Simulation summary

When Pd2SeS3 (space group Pc) is calculated with r2SCAN+rVV10, the formation energy per atom is -0.4 eV per atom.